Computed values

According to r2SCAN+rVV10 on rev-vdW-DF2 geometries, an ordered monolayer of the carboxylic acid C7HF5O2 (R-COOH → RCOO* + ½ H2, R = pentafluorophenyl) on bare Ni(111) (2.75 molecules per nm², 1 per cell) (remark: not checked against measurements; uncertain by about 0.2 μB) has a ΔM_spin of the FM slab upon adsorption of 0.5 μB per molecule.